[DFT-r2SCAN] tetragonal barium titanate (space group #99), carbon at the titanium position (remark: the perfect host is probably unstable at 0 K; this charge state isn't settled): nearest-neighbour C–O distance, charge state +3 = 1.30 Å, Δr(C) from the lattice site, q = +3 = 0.95 Å, nearest-neighbour C–O distance, charge state 0 = 1.29 Å, Δr(C) from the lattice site, q = 0 = 0.93 Å
[DFT-HSE06] quartz (silica) (space group #154), carbon at the silicon position: nearest-neighbour C–O distance, charge state -2 = 1.42 Å, Δr(C) from the lattice site, q = -2 = 0.15 Å